Calculated properties

According to HSE06, monoclinic Hf2Br6Cl (C2/m) has a calculated Eg^dir of 1.28 eV. At the r²SCAN+rVV10 level, triclinic TlSbS2 (P-1) (spin-unpolarized) shows a calculated Eg^dir of 1.39 eV.